Calculated properties

C7 V8 (space group P4<sub>3</sub>32, No. 212), B interstitial | r2SCAN meta-GGA | binding energy of one added B atom -1.48 eV | volume that one added B atom takes up 1.4 Å³ | change of the cell's net moment with one B atom added 0.00 μB
Bi7 Nb1 O28 Si8 (space group P1, No. 1) | HSEsol | volume 13 Å³ per atom
Nb3Ir (space group Pm-3n), (111) surface | r2SCAN meta-GGA | surface energy 2.9 J/m²
ordered Ga<sub>0.5</sub>Al<sub>0.5</sub>N (space group Pna2<sub>1</sub>, No. 33) | the study of doping limits (r2SCAN, against HSE06's band edges) | p-type doping limit above the valence-band top 0.28 eV | n-type doping limit below the conduction-band bottom -0.41 eV | higher doping limit 0.28 eV
Mg7 O64 Sr1 Zn56 (space group Cm, No. 8) | HSE06 hybrid DFT | calculated band gap with spin-orbit coupling 2.80 eV
Mo1 Pd3 (space group R-3m, No. 166) | r2SCAN meta-GGA | volume 15 Å³ per atom
Al6 Tc1 (space group Cmcm, No. 63) | r2SCAN meta-GGA | shear modulus 73.6 GPa | Young's modulus 183 GPa
La2 Ni2 Te1 (space group P6<sub>3</sub>/mmc, No. 194) | r2SCAN+rVV10 | calculated band gap 0.0 eV